crystal & system & theory & remark & result \\
\hline
dissociation step *MoO(OH)I2 → *MoOI2 + *OH on the (111) facet of Mo & - & harmonic transition-state theory on optB88-vdW//rev-vdW-DF2 & the same calculation in rev-vdW-DF2 missed its lab check on barriers & log10(kf/s⁻¹) at 200 °C 10.5; log10(kf/s⁻¹) at 300 °C 11.1; log10(kf/s⁻¹) at 400 °C 11.5 \\
surface reaction CH3C(CH2)OH_ads → CH3C(CH2)O_ads + H_ads on single-crystal Pt(111) & - & harmonic transition-state theory on rev-vdW-DF2 & this method missed its lab check on barriers & log10(kf/s⁻¹) at 200 °C 7.3; log10(kf/s⁻¹) at 300 °C 8.2; log10(kf/s⁻¹) at 400 °C 8.9; log10 of the backward rate constant in site⁻¹ s⁻¹ at 300 °C and unit coverages 7.3; common logarithm of the reaction probability per molecule striking the surface from the gas at 300 °C 0.0 \\
reaction Al(CH3)2Cl* → Al(CH3)Cl* + CH3* on Al/Ni-terminated NiAl(110) precovered with 2.4 dmap per nm² & 1.64 nm² cell, dmap: 1-dimethylamino-2-propoxide & harmonic transition-state theory on optB88-vdW//rev-vdW-DF2 & the same calculation in rev-vdW-DF2 missed its lab check on clean surfaces' barriers; the layer has a lower arrangement that the search missed; the barrier may be too high, as the path starts above the reactants' lowest state; the layer rearranges into a higher form than its reference, and a lower one may exist; may be too fast, as any rise to the separated fragments isn't counted & log10(kf/s⁻¹) at 200 °C 8.0; log10(kf/s⁻¹) at 300 °C 8.7; log10(kf/s⁻¹) at 400 °C 9.3 \\
the reaction CH3CH2I* → CH2CH2I* + H* on Ru(0001) precovered with 2.5 acac per nm² & 1.59 nm² cell, acac: acetylacetonate & harmonic transition-state theory on rev-vdW-DF2 & this method missed its lab check on clean surfaces' barriers; the barrier may be too high, as the path starts above the reactants' lowest state & log10(kf/s⁻¹) at 200 °C -10.2; log10(kf/s⁻¹) at 300 °C -6.4; log10(kf/s⁻¹) at 400 °C -3.6; log₁₀ of the reaction probability per gas-surface collision at 300 °C, without blocking by the layer -9.1 \\
the reaction cyclo[C(CHCH3)CHCHCHCH]* → cyclo[C(CHCH2)CHCHCHCH]* + H* on Rh(100) & - & harmonic transition-state theory on rev-vdW-DF2 & this method missed its lab check on barriers & log10(kf/s⁻¹) at 200 °C 9.8; log10(kf/s⁻¹) at 300 °C 10.3; log10(kf/s⁻¹) at 400 °C 10.7; log10 of the backward rate constant in site⁻¹ s⁻¹ at 300 °C and unit coverages 6.4; common logarithm of the reaction probability per molecule striking the surface from the gas at 300 °C 0.0 \\
the reaction SiH2* → SiH* + H* on Ir(100) & - & harmonic transition-state theory on r²SCAN+rVV10//rev-vdW-DF2 & the same calculation in rev-vdW-DF2 missed its lab check on barriers; no saddle was found on the path & log10(kf/s⁻¹) at 200 °C 13.0; log10(kf/s⁻¹) at 300 °C 13.0; log10(kf/s⁻¹) at 400 °C 13.1; log10 of the backward rate constant in site⁻¹ s⁻¹ at 300 °C and unit coverages -3.9 \\
SiH3Cl* scission to SiH3* + Cl* on Si-terminated CoSi2 (111) precovered by 9.9 Cl nm⁻² & slab area 1.12 × 10⁻¹⁴ cm² per cell & harmonic transition-state theory on RPBE//rev-vdW-DF2 & the surface itself rearranges; the layer has a lower arrangement that the search missed; the saddle has no imaginary mode on a rigid slab; the layer rearranges into a higher form than its reference, and a lower one may exist; may include a further rebuilding of the surface; DFT didn't follow the whole path; the reactant is unbound in this method, so this means little & log10(kf/s⁻¹) at 200 °C -45.7; log10(kf/s⁻¹) at 300 °C -36.0; log10(kf/s⁻¹) at 400 °C -29.2 \\
H transfer to the surface (SiH3N(CH3)2* → SiH2N(CH3)2* + H*) on the Si-terminated Mo3Si(110) slab with a preadsorbed I layer of 5.9 atoms nm⁻² & slab area 1.35 × 10⁻¹⁴ cm² per cell & harmonic transition-state theory on r²SCAN+rVV10//rev-vdW-DF2 & the same calculation in rev-vdW-DF2 missed its lab check on clean surfaces' barriers; the layer rearranges into a higher form than its reference, and a lower one may exist; getting through the layer probably has a higher barrier; may be too fast, as any rise to the separated fragments isn't counted & log10(kf/s⁻¹) at 200 °C -0.4; log10(kf/s⁻¹) at 300 °C 1.2; log10(kf/s⁻¹) at 400 °C 2.4; log₁₀ of the reaction probability per gas-surface collision at 300 °C, without blocking by the layer -11.7 \\
Si3H8* → SiH3SiH2* + SiH3* step on a mixed Co/Si-terminated CoSi(100) slab carrying 4.3 co-adsorbed PF3 per nm² & slab area 1.17 × 10⁻¹⁴ cm² per cell & harmonic transition-state theory on rev-vdW-DF2 & this method missed its lab check on clean surfaces' barriers; only an estimate, as no saddle converged & log10(kf/s⁻¹) at 200 °C -1.4; log10(kf/s⁻¹) at 300 °C 1.1; log10(kf/s⁻¹) at 400 °C 2.8; log10 of the backward rate constant in site⁻¹ s⁻¹ at 300 °C and unit coverages -2.7; log₁₀ of the reaction probability per gas-surface collision at 300 °C, without blocking by the layer -6.8 \\
the reaction Hf(CH3)* → Hf(CH2)* + H* on Hf/N-terminated HfN(100) & - & harmonic transition-state theory on rev-vdW-DF2 & this method missed its lab check on barriers; the barrier may be too low, as DFT didn't follow the whole path & log10(kf/s⁻¹) at 200 °C 7.8; log10(kf/s⁻¹) at 300 °C 8.6; log10(kf/s⁻¹) at 400 °C 9.2; log10 of the backward rate constant in site⁻¹ s⁻¹ at 300 °C and unit coverages 6.1 \\
the reaction Al(CH3CH(CH2)CH3)2I* → Al(CH3CH(CH2)CH3)2* + I* on Al-terminated D023-ZrAl3(110) & - & harmonic transition-state theory on RPBE//rev-vdW-DF2 & - & log10(kf/s⁻¹) at 200 °C 12.8; log10(kf/s⁻¹) at 300 °C 13.0; log10(kf/s⁻¹) at 400 °C 13.1; log10 of the backward rate constant in site⁻¹ s⁻¹ at 300 °C and unit coverages 9.2; common logarithm of the reaction probability per molecule striking the surface from the gas at 300 °C -4.3 \\
Ni(CO)3(ads) → Ni(CO)2(ads) + CO(ads) on Ni2Al3(10-11) with Al termination & - & harmonic transition-state theory on rev-vdW-DF2 & this method missed its lab check on barriers; a bond is so stretched that an adsorbate may be little more than its pieces & log10(kf/s⁻¹) at 200 °C 10.2; log10(kf/s⁻¹) at 300 °C 10.6; log10(kf/s⁻¹) at 400 °C 11.0 \\
reaction CH3* → CH2* + H* on Si-terminated C54-TiSi2(111) precovered with 10.3 CH3 per nm² & slab area 1.36 × 10⁻¹⁴ cm² per cell & harmonic transition-state theory on r²SCAN+rVV10//rev-vdW-DF2 & the same calculation in rev-vdW-DF2 missed its lab check on clean surfaces' barriers; the surface itself rearranges; the layer rearranges into a lower form than its reference; the layer has a lower arrangement that the search missed; counts from the reactant's rearranged layer; may include a further rebuilding of the surface & log10(kf/s⁻¹) at 200 °C 3.8; log10(kf/s⁻¹) at 300 °C 5.4; log10(kf/s⁻¹) at 400 °C 6.6 \\
reaction AlH3(N(CH3)3)* → AlH2(N(CH3)3)* + H* on Al/Sc-terminated Al3Sc(111) precovered with 3.0 (Cp) per nm² & slab area 2.03 × 10⁻¹⁴ cm² per cell & harmonic transition-state theory on rev-vdW-DF2 & this method missed its lab check on clean surfaces' barriers; the surface itself rearranges; may include a further rebuilding of the surface; no saddle, as the path falls straight to the products; may be too fast, as any rise to the separated fragments isn't counted & log10(kf/s⁻¹) at 200 °C 11.4; log10(kf/s⁻¹) at 300 °C 11.5; log10(kf/s⁻¹) at 400 °C 11.6; log₁₀ of the reaction probability per gas-surface collision at 300 °C, without blocking by the layer 0.0 \\
dissociation of adsorbed Ta(CH3O)5(NH) to adsorbed Ta(CH3O)4(NH) and CH3O on N-terminated ε-TaN(10-11) & - & harmonic transition-state theory on RPBE//rev-vdW-DF2 & - & log10(kf/s⁻¹) at 200 °C 12.4; log10(kf/s⁻¹) at 300 °C 12.5; log10(kf/s⁻¹) at 400 °C 12.5; log10 of the backward rate constant in site⁻¹ s⁻¹ at 300 °C and unit coverages 2.3 \\
dissociation of adsorbed SiH3N(CH3)2 into SiH2N(CH3)2* and H* on the Ru/Si-terminated (110) surface of CsCl-type RuSi at a Cl precoverage of 7.2 nm⁻² & slab area 0.97 × 10⁻¹⁴ cm² per cell & harmonic transition-state theory on optB88-vdW//rev-vdW-DF2 & the same calculation in rev-vdW-DF2 missed its lab check on clean surfaces' barriers; the surface itself rearranges; the layer rearranges into a higher form than its reference, and a lower one may exist; the barrier may be too high, as the path starts above the reactants' lowest state; may be too fast, as any rise to the separated fragments isn't counted & log10(kf/s⁻¹) at 200 °C 6.5; log10(kf/s⁻¹) at 300 °C 7.7; log10(kf/s⁻¹) at 400 °C 8.5 \\
TaBr5* + H* → TaBr4* + HBr* on Al-terminated Al3Ta(110) with a H precoverage of 17.2 per nm² & slab area 1.4 × 10⁻¹⁴ cm² per cell & harmonic transition-state theory on rev-vdW-DF2 & this method missed its lab check on clean surfaces' barriers; the surface itself rearranges; the layer rearranges into a higher form than its reference, and a lower one may exist; it may split as it lands; the barrier may be too high, as the path starts above the reactants' lowest state; close to its periodic image, so may depend on the cell's size; the search may have missed a lower arrangement of the layer; may include a further rebuilding of the surface; the path's real top is probably higher; only an estimate, as no saddle converged; may be too fast, as any rise to the separated fragments isn't counted & 200 °C forward rate constant per site at unit coverages, log10(k/s⁻¹) -23.3; 300 °C forward rate constant per site at unit coverages, log10(k/s⁻¹) -16.9; 400 °C forward rate constant per site at unit coverages, log10(k/s⁻¹) -12.4 \\
reaction Ni(tmeda)Cl2* → NiCl2* + tmeda* on Ni/Si-terminated NiSi(111) precovered with 7.8 Ni per nm² & 1.54 nm² cell, tmeda: tetramethylethylenediamine & harmonic transition-state theory on optB88-vdW//rev-vdW-DF2 & the same calculation in rev-vdW-DF2 missed its lab check on clean surfaces' barriers; an adsorbed state may be short-lived; it may split as it lands; the path may rise further; only an estimate, as no saddle converged; may be too fast, as any rise to the separated fragments isn't counted & log10(kf/s⁻¹) at 200 °C 7.5; log10(kf/s⁻¹) at 300 °C 8.3; log10(kf/s⁻¹) at 400 °C 8.8 \\
the reaction Al(C2H5)(hfac)* → Al(hfac)* + C2H5* on Al/Cu-terminated η2-CuAl(001) (axes b < c < a) & hfac: hexafluoroacetylacetonate & harmonic transition-state theory on r²SCAN+rVV10//rev-vdW-DF2 & the same calculation in rev-vdW-DF2 missed its lab check on barriers & log10(kf/s⁻¹) at 200 °C -4.9; log10(kf/s⁻¹) at 300 °C -1.9; log10(kf/s⁻¹) at 400 °C 0.2; log10 of the backward rate constant in site⁻¹ s⁻¹ at 300 °C and unit coverages 4.5 \\
dissociation of adsorbed AlH(CH3)2 into Al(CH3)2* and H* on Al-terminated RuAl(100) bearing 1.9 PF3 per nm² & slab area 1.07 × 10⁻¹⁴ cm² per cell & harmonic transition-state theory on optB88-vdW//rev-vdW-DF2 & the same calculation in rev-vdW-DF2 missed its lab check on clean surfaces' barriers; it may split as it lands & log10(kf/s⁻¹) at 200 °C 4.6; log10(kf/s⁻¹) at 300 °C 6.2; log10(kf/s⁻¹) at 400 °C 7.3 \\
reaction RhCl(CO)2* → Rh(CO)2* + Cl* on Si-terminated MnP-type RhSi(011) (axes b < a < c) precovered with 7.6 CH3 per nm² & slab area 1.58 × 10⁻¹⁴ cm² per cell & harmonic transition-state theory on rev-vdW-DF2 & this method missed its lab check on clean surfaces' barriers; the surface itself rearranges; the layer rearranges into a higher form than its reference, and a lower one may exist; the barrier may be too high, as the path starts above the reactants' lowest state; the search may have missed a lower arrangement of the layer; may be too fast, as any rise to the separated fragments isn't counted & log10(kf/s⁻¹) at 200 °C 8.0; log10(kf/s⁻¹) at 300 °C 8.9; log10(kf/s⁻¹) at 400 °C 9.6 \\
dissociation of adsorbed SiH3CH3 into SiH2CH3* and H* on Si-terminated NiSi2(111) bearing 5.2 CH2CHCH2 per nm² & slab area 1.15 × 10⁻¹⁴ cm² per cell & harmonic transition-state theory on rev-vdW-DF2 & this method missed its lab check on clean surfaces' barriers; the surface itself rearranges; the layer has a lower arrangement that the search missed; the search may have missed a lower arrangement of the layer & log10(kf/s⁻¹) at 200 °C -3.6; log10(kf/s⁻¹) at 300 °C -1.1; log10(kf/s⁻¹) at 400 °C 0.6; log10 of the backward rate constant in site⁻¹ s⁻¹ at 300 °C and unit coverages -1.7 \\
MoH2* + H* -> MoH* + H2* step on the Si-terminated Mo5Si3(110) slab & - & harmonic transition-state theory on rev-vdW-DF2 & this method missed its lab check on barriers; a much lower path may exist & 200 °C forward rate constant per site at unit coverages, log10(k/s⁻¹) -9.0; 300 °C forward rate constant per site at unit coverages, log10(k/s⁻¹) -5.2; 400 °C forward rate constant per site at unit coverages, log10(k/s⁻¹) -2.5; log10 of the backward rate constant in site⁻¹ s⁻¹ at 300 °C and unit coverages -0.1 \\
reaction Si(CH3)2(N(CH3)2)* → Si(CH3)(N(CH3)2)* + CH3* on W(110) & - & harmonic transition-state theory on optB88-vdW//rev-vdW-DF2 & the same calculation in rev-vdW-DF2 missed its lab check on barriers & log10(kf/s⁻¹) at 200 °C 6.9; log10(kf/s⁻¹) at 300 °C 8.0; log10(kf/s⁻¹) at 400 °C 8.8; log10 of the backward rate constant in site⁻¹ s⁻¹ at 300 °C and unit coverages 3.0 \\
reaction Cu(hfac)(vtms)* → Cu(CF3C(O)CC(CF3)O)(vtms)* + H* on Al-terminated θ-CuAl2(001) precovered with 21.9 Cu per nm² & 1.83 nm² cell, hfac: hexafluoroacetylacetonate, vtms: vinyltrimethylsilane, SiC5H12 & harmonic transition-state theory on r²SCAN+rVV10//rev-vdW-DF2 & the same calculation in rev-vdW-DF2 missed its lab check on clean surfaces' barriers; the surface itself rearranges; the layer rearranges into a lower form than its reference; it may split as it lands; counts from the reactant's rearranged layer; the top may be too high, as its layer is in a higher form than the reactant's; the layer is metastable; may be too fast, as any rise to the separated fragments isn't counted & log10(kf/s⁻¹) at 200 °C -4.6; log10(kf/s⁻¹) at 300 °C -1.6; log10(kf/s⁻¹) at 400 °C 0.6 \\